revPBE gives B2 RhY in #221 (-2.25% uniaxial strain along [001], other dimensions held) a D(E) averaged from about 0.2 eV below to about 0.2 eV above EF of 0.526 states/eV per atom, an E_strain of 4.080 meV/atom and a uniaxial stress σ (positive in tension) of -3.227 GPa.

r²SCAN+D3(BJ) gives ordered Al₀.₅Ga₀.₅P in #164 a D(E) averaged from about 0.2 eV below to about 0.2 eV above EF of 0.287 states/eV per atom.

r²SCAN+rVV10 gives Ti₂SiPb in #187 (-1.5% biaxial strain in the (0001) plane, other dimensions held) a D(E) averaged from about 0.2 eV below to about 0.2 eV above EF of 0.601 states/eV per atom.

DFT-PBE gives ordered Nb₀.₅Ta₀.₅Al₃ in #12 (-2% biaxial strain in the (001) plane) a D(E) averaged from about 0.2 eV below to about 0.2 eV above EF of 0.138 states/eV per atom, an E_strain of 11.78 meV/atom and an average in-plane stress (σxx + σyy)/2 (tensile > 0) of -5.995 GPa.

DFT-r2SCAN gives the Fe-Co-Pt-Ni compound Fe₃CoPtNi in #156 (-0.75% biaxial strain in the (0001) plane) a D(E) averaged from about 0.2 eV below to about 0.2 eV above EF of 0.580 states/eV per atom, a spin polarisation of the electronic states near the Fermi level of -59.03 % and a largest on-site spin moment of 2.860 Bohr magnetons.

DFT-PBE predicts that CdZnPb in P-6m2 (at 8 GPa) has a D(E) averaged from about 0.2 eV below to about 0.2 eV above EF of 0.406 states/eV per atom.

DFT (LDA) predicts that AlGaNSb in #160 (remark: doubtful) has a D(E) averaged from about 0.2 eV below to about 0.2 eV above EF of 0.240 states/eV per atom and a Fermi velocity averaged over the Fermi surface of 9.048 10⁵ m/s.

DFT (LDA) gives the Ag-Cu-Al compound Ag₂CuAl in #156 (+1.6% uniaxial strain along [11-20]) a D(E) averaged from about 0.2 eV below to about 0.2 eV above EF of 0.212 states/eV per atom.